DFT results

Crystal, Space group, Case, Functional, Remark, Result
Cd3PCl3, "Pm, #6", "lithium atom occupying a cadmium lattice site (Li_Cd) (site 2 of 3), sublattice concentration 1/12", AM05, doubtful, net spin moment of the cell 0.333 μB; largest spin moment on one atom 0.100 μB
magnesium tungsten nitride Mg3WN4, "Pmn21, #31", "tantalum atom occupying a tungsten lattice site (Ta_W), sublattice concentration 1/4", optB86b-vdW+U, -, net spin moment of the cell 0.966 μB; largest spin moment on one atom 0.127 μB
europium copper antimonide EuCuSb, "P63/mmc, #194", "neutral antimony self-interstitial (Sb_i), supercell of 24 atoms", DFT (PBEsol), -, net spin moment of the cell 55.03 μB; largest spin moment on one atom 6.772 μB
cubic calcium fluoride, -, "zirconium atom occupying a calcium lattice site (Zr_Ca), sublattice concentration 1/8", DFT (PBEsol), -, net spin moment of the cell 2 μB; largest spin moment on one atom 1.051 μB
lithium cadmium gallium sulfide LiCd2GaS4, "I-42m, #121", "neutral vacancy on the cadmium sublattice (V_Cd), supercell of 32 atoms", r2SCAN meta-GGA, -, net spin moment of the cell 2 μB; largest spin moment on one atom 0.271 μB
tetragonal SrTiO3, I4/mcm, "Zn substituting for Ti, 1 in 8", DFT (PBEsol), doubtful, net spin moment of the cell 0.331 μB; largest spin moment on one atom 0.017 μB
Pd-Zn-In compound Pd6ZnIn5, "C2/m, #12", "cobalt atom occupying a palladium lattice site (Co_Pd) (next to 7 In, 6 Pd and 1 Zn), sublattice concentration 1/12", DFT (PBEsol), doubtful, net spin moment of the cell 1.081 μB
Mg2GeO4 (magnesium orthogermanate), "Fd-3m, #227", "phosphorus atom occupying an oxygen lattice site (P_O), sublattice concentration 1/32", PBEsol+SOC, -, "net spin moment of the cell 0.999 μB; largest spin moment on one atom 0.343 μB; largest orbital moment on one atom, in size 0.107 μB"
wolframite-type indium vanadate, "P2/c, #13", "mercury atom occupying an indium lattice site (Hg_In), sublattice concentration 1/4", r2SCAN meta-GGA, -, net spin moment of the cell 1 μB; largest spin moment on one atom 0.154 μB
cubic lanthanum oxide, "Ia-3, #206", "neutral vacancy on the lanthanum sublattice (V_La) (site 1 of 2), supercell of 40 atoms", r2SCAN meta-GGA, -, net spin moment of the cell 3 μB; largest spin moment on one atom 0.496 μB
ramsdellite TiO2, Pnma, "Sb substituting for Ti, 6.25% Sb", TASK, -, net spin moment of the cell 1 μB; largest spin moment on one atom 0.240 μB
FrSbO3, "P-1, #2", "neutral vacancy on the francium sublattice (V_Fr), supercell of 30 atoms", DFT (PBEsol), doubtful: the cell isn't fully relaxed, net spin moment of the cell 1 μB; largest spin moment on one atom 0.127 μB
2H-YCuO2, "P63/mmc, #194", "mercury atom occupying a copper lattice site (Hg_Cu), sublattice concentration 1/8", r2SCAN+rVV10, -, net spin moment of the cell 1 μB; largest spin moment on one atom 0.197 μB
K2ThSnSe4, P2/m, "neutral Th-on-K antisite (site 2 of 2), 32-atom cell", r2SCAN meta-GGA, doubtful, net spin moment of the cell 0.166 μB; largest spin moment on one atom 0.039 μB
SrHOI, "P63mc, #186", "neutral vacancy on the hydrogen sublattice (V_H), supercell of 32 atoms", r2SCAN meta-GGA, -, net spin moment of the cell 1 μB; largest spin moment on one atom 0.876 μB
Y2Sc4InN7, R-3m, "neutral Y vacancy, 42-atom cell", DFT-LDA, "doubtful: the moment doesn't fit the electron count, so bands are partly filled on this k-mesh", net spin moment of the cell 1.799 μB; largest spin moment on one atom 0.463 μB
CuSiO3, Pmma, "Sb substituting for Cu, 1 in 8", rVV10, not the ground state, net spin moment of the cell 6 μB; largest spin moment on one atom 0.650 μB
TlSe-type InGaTe2, "I4/mcm, #140", "manganese atom occupying an indium lattice site (Mn_In), sublattice concentration 1/8", r2SCAN meta-GGA, -, net spin moment of the cell 5.926 μB; largest spin moment on one atom 5.216 μB
strontium calcium molybdenum oxide SrCaMo2O8, "I-4m2, #119", "neutral strontium self-interstitial (Sr_i), supercell of 36 atoms", MS-PBEl, -, net spin moment of the cell 0.001 μB; largest spin moment on one atom 0.000 μB
nickel gold carbide Ni3AuC, "Pm-3m, #221", "nitrogen atom occupying a carbon lattice site (N_C), sublattice concentration 1/7", HSE06 hybrid DFT, -, net spin moment of the cell 10.93 μB; largest spin moment on one atom 0.818 μB
Be3ZnTe4, P-43m, "B substituting for Be, 8.33% B", PBEsol+SOC, -, "net spin moment of the cell 0.917 μB; largest spin moment on one atom 0.191 μB; largest orbital moment on one atom, in size 0.001 μB"
Ti2Mo2S7Te, "P3m1, #156", "bismuth atom occupying a titanium lattice site (Bi_Ti) (3-fold site), sublattice concentration 1/8", r2SCAN meta-GGA, doubtful, net spin moment of the cell 1.27 μB
TiTaV2O6, R3, "neutral Li interstitial, 40-atom cell", HSE06 hybrid DFT, doubtful, net spin moment of the cell 19 μB; largest spin moment on one atom 2.518 μB
AgTeO3, "P21/m, #11", "bismuth atom occupying a tellurium lattice site (Bi_Te) (6-fold site), sublattice concentration 1/8", DFT (PBEsol), -, net spin moment of the cell 1 μB; largest spin moment on one atom 0.255 μB
Be3CdZn3S7, R3m, "neutral Zn vacancy (site 2 of 3), 42-atom cell", DFT (PBEsol), "doubtful: the moment doesn't fit the electron count, so bands are partly filled on this k-mesh", net spin moment of the cell 0.752 μB; largest spin moment on one atom 0.192 μB
Ga5Al3N7P, P3m1, "Fe substituting for Ga (site 2 of 5), 20% Fe", SOGGA11, "doubtful: the moment doesn't fit the electron count, so bands are partly filled on this k-mesh", net spin moment of the cell 3.666 μB; largest spin moment on one atom 3.163 μB
ZnTe, F-43m, "Ir substituting for Zn, 1 in 16", r2SCAN meta-GGA, -, net spin moment of the cell 3 μB; largest spin moment on one atom 1.443 μB
SnSb2Te4, "R-3m, #166", "platinum atom occupying a tin lattice site (Pt_Sn), sublattice concentration 1/4", rVV10, doubtful, net spin moment of the cell 0.388 μB; largest spin moment on one atom 0.104 μB
sodium zinc tin sulfide Na2ZnSn2S6, "Fdd2, #43", "antimony atom occupying a tin lattice site (Sb_Sn), sublattice concentration 1/8", PBEsol+D3(BJ), doubtful, net spin moment of the cell 0.248 μB; largest spin moment on one atom 0.082 μB
cadmium mercury telluride CdHg4Te5, "I-4, #82", "antimony atom occupying a tellurium lattice site (Sb_Te) (next to 4 Hg), sublattice concentration 1/15", r2SCAN+rVV10, doubtful, net spin moment of the cell 0.250 μB; largest spin moment on one atom 0.031 μB
Cd2OS, "Pnma, #62", "copper atom occupying a cadmium lattice site (Cu_Cd) (4-fold site), sublattice concentration 1/16", DFT (PBEsol), doubtful, net spin moment of the cell 0.380 μB; largest spin moment on one atom 0.197 μB
In7N2PAs4, "Imm2, #44", "neutral vacancy on the indium sublattice (V_In) (site 5 of 7), supercell of 28 atoms", r2SCAN+D3(BJ)-ATM, doubtful, net spin moment of the cell 0.468 μB; largest spin moment on one atom 0.115 μB